Relaxed structures from a DFT study of the etch step (*Sb)2GaF → the surface without it + GaF(g) (GaF leaving; once the site has reacted with 1 HF) on bare GaSb(110)

They can include metastable forms and reference structures, such as a clean host or a free molecule. Learned potentials proposed many of the starting structures, and made any amorphous part.

A slab (FGa30HSb30), relaxed in r2SCAN+rVV10 with the first 24 atoms held:
62
Lattice="12.9496 0 0 0 12.209 0 0 0 22.5" pbc="T T F"
Sb 2.157 4.775 6.002
Sb 6.475 4.777 6
Sb 10.793 4.775 6.002
Sb 2.159 10.876 6
Sb 6.475 10.875 6
Sb 10.791 10.876 6
Ga 0 3.484 6.759
Ga 4.317 3.487 6.758
Ga 8.633 3.487 6.758
Ga 0 9.585 6.756
Ga 4.316 9.586 6.758
Ga 8.633 9.586 6.758
Sb 0 1.48 8.437
Sb 4.318 1.482 8.436
Sb 8.632 1.482 8.436
Ga 2.156 6.043 8.356
Ga 6.475 6.041 8.355
Ga 10.794 6.043 8.356
Sb 0 7.59 8.443
Sb 4.316 7.584 8.438
Sb 8.634 7.584 8.438
Ga 2.16 12.147 8.351
Ga 6.475 12.145 8.352
Ga 10.789 12.147 8.351
Ga 4.309 3.046 10.577
Ga 8.635 3.034 10.588
Ga 12.946 3.03 10.591
Sb 2.152 4.576 10.586
Sb 6.478 4.577 10.591
Sb 10.792 4.579 10.589
Ga 4.322 9.132 10.597
Ga 12.937 9.129 10.591
Ga 8.64 9.156 10.578
Sb 2.145 10.652 10.56
Sb 6.477 10.691 10.597
Sb 10.797 10.698 10.593
Sb 4.271 1.429 12.652
Sb 8.621 1.491 12.748
Sb 0.035 7.581 12.741
Sb 8.664 7.615 12.733
Sb 0.004 1.491 12.751
Ga 2.18 6.007 12.835
Ga 6.519 6.077 12.795
Ga 10.815 6.063 12.809
Sb 4.327 7.579 12.752
Ga 2.131 12.095 12.783
Ga 6.455 12.144 12.85
Ga 10.787 12.161 12.834
Ga 0.018 3.499 14.439
H 5.571 3.536 14.418
Ga 8.744 3.505 14.406
Ga 0.013 9.594 14.413
Ga 4.319 9.598 14.425
Ga 8.632 9.615 14.42
Ga 3.831 2.877 14.778
Sb 6.578 4.791 15.143
Sb 2.148 4.807 15.22
Sb 10.842 4.82 15.181
Sb 2.16 10.898 15.173
Sb 6.472 10.89 15.203
Sb 10.803 10.881 15.178
F 4.251 1.922 16.21

A slab (FGa30HSb30), relaxed in r2SCAN+rVV10 with the first 24 atoms held:
62
Lattice="12.9496 0 0 0 12.209 0 0 0 25" pbc="T T F"
Sb 2.157 4.775 6.002
Sb 6.475 4.777 6
Sb 10.793 4.775 6.002
Sb 2.159 10.876 6
Sb 6.475 10.875 6.001
Sb 10.791 10.876 6
Ga 0 3.484 6.759
Ga 4.317 3.487 6.758
Ga 8.633 3.487 6.758
Ga 0 9.585 6.756
Ga 4.316 9.586 6.758
Ga 8.633 9.586 6.758
Sb 0 1.48 8.437
Sb 4.318 1.482 8.436
Sb 8.632 1.482 8.436
Ga 2.156 6.043 8.356
Ga 6.475 6.041 8.355
Ga 10.794 6.043 8.356
Sb 0 7.59 8.443
Sb 4.316 7.584 8.438
Sb 8.634 7.584 8.438
Ga 2.16 12.147 8.351
Ga 6.475 12.145 8.352
Ga 10.789 12.147 8.351
Ga 4.31 3.047 10.576
Ga 8.634 3.033 10.588
Ga 12.947 3.03 10.591
Sb 2.153 4.576 10.585
Sb 6.478 4.576 10.591
Sb 10.793 4.577 10.588
Ga 4.323 9.132 10.598
Ga 12.938 9.128 10.592
Ga 8.64 9.158 10.578
Sb 2.145 10.652 10.56
Sb 6.477 10.693 10.599
Sb 10.798 10.698 10.591
Sb 4.273 1.429 12.651
Sb 8.622 1.49 12.747
Sb 0.034 7.58 12.742
Sb 8.663 7.611 12.729
Sb 0.004 1.49 12.75
Ga 2.181 6.006 12.833
Ga 6.516 6.076 12.795
Ga 10.816 6.061 12.806
Sb 4.326 7.58 12.754
Ga 2.133 12.097 12.782
Ga 10.788 12.16 12.832
Ga 6.455 12.144 12.853
Ga 0.017 3.498 14.438
H 5.57 3.531 14.417
Ga 8.745 3.504 14.405
Ga 0.011 9.594 14.412
Ga 4.316 9.597 14.427
Ga 8.633 9.612 14.416
Ga 3.83 2.875 14.777
Sb 6.578 4.786 15.142
Sb 2.148 4.805 15.218
Sb 10.841 4.821 15.181
Sb 2.158 10.899 15.171
Sb 6.473 10.887 15.202
Sb 10.801 10.88 15.176
F 4.248 1.918 16.209

A slab (Ga29HSb30), relaxed in r2SCAN+rVV10 with the first 24 atoms held:
60
Lattice="12.9496 0 0 0 12.209 0 0 0 25" pbc="T T F"
Sb 2.157 4.775 6.002
Sb 6.475 4.777 6
Sb 10.793 4.775 6.002
Sb 2.159 10.876 6
Sb 6.475 10.875 6.001
Sb 10.791 10.876 6
Ga 0 3.484 6.759
Ga 4.317 3.487 6.758
Ga 8.633 3.487 6.758
Ga 0 9.585 6.756
Ga 4.316 9.586 6.758
Ga 8.633 9.586 6.758
Sb 0 1.48 8.437
Sb 4.318 1.482 8.436
Sb 8.632 1.482 8.436
Ga 2.156 6.043 8.356
Ga 6.475 6.041 8.355
Ga 10.794 6.043 8.356
Sb 0 7.59 8.443
Sb 4.316 7.584 8.438
Sb 8.634 7.584 8.438
Ga 2.16 12.147 8.351
Ga 6.475 12.145 8.352
Ga 10.789 12.147 8.351
Sb 2.143 4.545 10.501
Ga 4.298 3.038 10.569
Ga 8.623 3.028 10.592
Ga 12.924 3.016 10.578
Sb 6.47 4.57 10.586
Sb 10.784 4.574 10.585
Ga 0.055 9.088 10.63
Ga 4.367 9.12 10.619
Ga 8.607 9.162 10.605
Sb 2.196 10.65 10.563
Sb 10.812 10.627 10.568
Sb 6.449 10.793 10.677
Sb 12.862 1.368 12.65
Sb 8.703 7.578 12.745
Sb 8.634 1.529 12.781
Sb 4.049 1.74 12.848
Ga 2.324 5.841 12.79
Ga 6.585 5.994 12.837
Ga 10.889 6.043 12.814
Sb 0.159 7.475 12.772
Sb 4.395 7.52 12.766
Ga 2.119 12.133 12.751
Ga 10.694 12.07 12.783
Ga 6.339 0.155 12.967
Ga 0.279 3.349 14.284
Ga 9.023 3.538 14.436
Ga 0.038 9.538 14.384
Ga 4.315 9.579 14.385
Ga 8.635 9.609 14.39
H 5.95 3.282 14.487
Sb 2.839 3.853 14.601
Sb 6.755 4.655 15.134
Sb 10.824 10.835 15.147
Sb 2.163 10.882 15.122
Sb 11.194 4.769 15.165
Sb 6.457 10.876 15.182
